First-principles data

1. Na3AgU2S6 (C2/m): r2SCAN atomic volume 22.7 Å³/atom
2. SmTiO3 (Pnma): r²SCAN+U b-axis hole mass m_h,b 7.1 m0, m*_h,∥c 8.5 m0, hole effective mass along the a axis 12 m0
3. Cs3Ag2UBr9 (P-3m1): r²SCAN+U shortest Ag–Br distance 2.72 angstrom, shortest U–Br distance 2.79 angstrom, shortest Cs–Br distance 3.68 angstrom
4. EuRhO3 (Pnma): r2SCAN shortest Rh–O distance 2.03 angstrom, shortest Eu–O distance 2.30 angstrom
5. ordered K1.5Li0.5SeO4 (P-3m1): r²SCAN shifted to the HSE06 gap optical absorption edge at 1 μm⁻¹ (direct transitions only) 6.79 eV, theoretical offset of the absorption onset above the band gap 0.81 eV, optical absorption edge at 10 μm⁻¹ (direct transitions only) 7.07 eV, direct-transition absorption coefficient α(589 nm) 0.00 per μm, ideal PCE at 0.5 μm absorber thickness (direct transitions only) 0.0 %
6. Ba5Sb2AsO (Cmc2_1): r²SCAN+rVV10 EFG V_zz (As) 19.2 ×10²¹ V/m², EFG asymmetry parameter η at the As site 0.11, modulus of the arsenic nuclear quadrupole coupling e²Qq/h 145 MHz, highest pure quadrupole resonance frequency of arsenic 72.5 MHz, EFG V_zz (O) -2.45 ×10²¹ V/m², EFG asymmetry parameter η at the O site 0.39
7. Bi3TeSe3 (P2_1/m): r²SCAN+rVV10 average Bader volume per Bi atom 26.2 Å^3, average Bader volume per Te atom 34.9 Å^3, average Bader volume per Se atom 36.3 Å^3
8. La2MoO5 (P4/m): r²SCAN+U total magnetic moment per atom 0.00 μB/atom